With DFT (r2SCAN), we obtain for Ag5TeO5 (space group C2/m) an absorption of a small sphere in water (400 to 700 nm) of 11 μm²/μm³ and an absorption of a small sphere in water (700 to 1350 nm) of 7.4 μm²/μm³.
With DFT (r2SCAN), we obtain for monoclinic Sc4AsP2S (space group P2/m) an absorption of a small sphere in water (400 to 700 nm) of 12 μm²/μm³ and an absorption of a small sphere in water (700 to 1350 nm) of 9.4 μm²/μm³.
Calculations on tetragonal ScFe4P2 (space group P4_2/mnm) with DFT (r2SCAN) yield an absorption of a small sphere in water (400 to 700 nm) of 17 μm²/μm³ and an absorption of a small sphere in water (700 to 1350 nm) of 5.2 μm²/μm³.
Calculations on orthorhombic TaWIr2 (space group Pmmm) with DFT (r2SCAN) yield an absorption of a small sphere in water (400 to 700 nm) of 8.6 μm²/μm³ and an absorption of a small sphere in water (700 to 1350 nm) of 6.7 μm²/μm³.
Calculations on rocksalt DyS with DFT (r2SCAN) yield an absorption of a small sphere in water (400 to 700 nm) of 70 μm²/μm³ and an absorption of a small sphere in water (700 to 1350 nm) of 1.7 μm²/μm³.
Calculations on trigonal Ca3Cu2Zn2Bi4 (space group P-3m1) with r2SCAN+rVV10 yield an absorption of a small sphere in water (400 to 700 nm) of 8.6 μm²/μm³ and an absorption of a small sphere in water (700 to 1350 nm) of 1.2 μm²/μm³.
Calculations on orthorhombic MgRh2Ir (space group Cmmm) with DFT (r2SCAN) yield an absorption of a small sphere in water (400 to 700 nm) of 13 μm²/μm³ and an absorption of a small sphere in water (700 to 1350 nm) of 2.4 μm²/μm³.
With DFT (r2SCAN), we obtain for Sc2SbS (space group Pnma) an absorption of a small sphere in water (400 to 700 nm) of 14 μm²/μm³ and an absorption of a small sphere in water (700 to 1350 nm) of 9.0 μm²/μm³.
Calculations on CrMnIrGa (space group F-43m) with DFT (r2SCAN) yield an absorption of a small sphere in water (400 to 700 nm) of 11 μm²/μm³ and an absorption of a small sphere in water (700 to 1350 nm) of 4.7 μm²/μm³.
With DFT (r2SCAN), we obtain for KCoOsP2 (space group I-4m2) an absorption of a small sphere in water (400 to 700 nm) of 17 μm²/μm³ and an absorption of a small sphere in water (700 to 1350 nm) of 3.8 μm²/μm³.
With DFT (r2SCAN), we obtain for tetragonal Mn4Zn5 (space group I4/mmm) an absorption of a small sphere in water (400 to 700 nm) of 13 μm²/μm³ and an absorption of a small sphere in water (700 to 1350 nm) of 5.1 μm²/μm³.
Calculations on trigonal ZrNbHgC (space group P-3m1) with DFT (r2SCAN) yield an absorption of a small sphere in water (400 to 700 nm) of 15 μm²/μm³ and an absorption of a small sphere in water (700 to 1350 nm) of 5.2 μm²/μm³.
With DFT (r2SCAN), we obtain for hexagonal HfTiSbP (space group P6_3mc) an absorption of a small sphere in water (400 to 700 nm) of 12 μm²/μm³ and an absorption of a small sphere in water (700 to 1350 nm) of 5.8 μm²/μm³.
Calculations on trigonal La2Ni4GaAl (space group P-3m1) with DFT (r2SCAN) yield an absorption of a small sphere in water (400 to 700 nm) of 19 μm²/μm³ and an absorption of a small sphere in water (700 to 1350 nm) of 6.3 μm²/μm³.
Calculations on monoclinic Pd3Ag2As2 (space group C2/m) with DFT (r2SCAN) yield an absorption of a small sphere in water (400 to 700 nm) of 20 μm²/μm³ and an absorption of a small sphere in water (700 to 1350 nm) of 5.2 μm²/μm³.
With DFT (r2SCAN), we obtain for orthorhombic Ca2In3 (space group Fdd2) an absorption of a small sphere in water (400 to 700 nm) of 19 μm²/μm³ and an absorption of a small sphere in water (700 to 1350 nm) of 3.9 μm²/μm³.
With DFT (r2SCAN), we obtain for tetragonal La2ZrPd9 (space group P4/mmm) an absorption of a small sphere in water (400 to 700 nm) of 9.0 μm²/μm³ and an absorption of a small sphere in water (700 to 1350 nm) of 2.9 μm²/μm³.
Calculations on orthorhombic Sr2GaSi (space group Amm2) with DFT (r2SCAN) yield an absorption of a small sphere in water (400 to 700 nm) of 15 μm²/μm³ and an absorption of a small sphere in water (700 to 1350 nm) of 5.2 μm²/μm³.
Calculations on orthorhombic SrCrN3 (space group Cmcm) with DFT (r2SCAN) yield an absorption of a small sphere in water (400 to 700 nm) of 22 μm²/μm³ and an absorption of a small sphere in water (700 to 1350 nm) of 4.8 μm²/μm³.
Calculations on BaSr2Mg2Ga2 (space group R-3m) with DFT (r2SCAN) yield an absorption of a small sphere in water (400 to 700 nm) of 23 μm²/μm³ and an absorption of a small sphere in water (700 to 1350 nm) of 5.4 μm²/μm³.
With DFT (r2SCAN), we obtain for tetragonal Cu7Ag (space group P4/mmm) an absorption of a small sphere in water (400 to 700 nm) of 27 μm²/μm³ and an absorption of a small sphere in water (700 to 1350 nm) of 1.1 μm²/μm³.
With DFT (r2SCAN), we obtain for tetragonal Sr2Cu3ZnAl4 (space group P-4m2) an absorption of a small sphere in water (400 to 700 nm) of 27 μm²/μm³ and an absorption of a small sphere in water (700 to 1350 nm) of 4.5 μm²/μm³.
Calculations on orthorhombic Ba2ZnN (space group Pnma) with r2SCAN+rVV10 yield an absorption of a small sphere in water (400 to 700 nm) of 21 μm²/μm³ and an absorption of a small sphere in water (700 to 1350 nm) of 13 μm²/μm³.
Calculations on trigonal ScNiPtGa (space group P-3m1) with DFT (r2SCAN) yield an absorption of a small sphere in water (400 to 700 nm) of 17 μm²/μm³ and an absorption of a small sphere in water (700 to 1350 nm) of 5.8 μm²/μm³.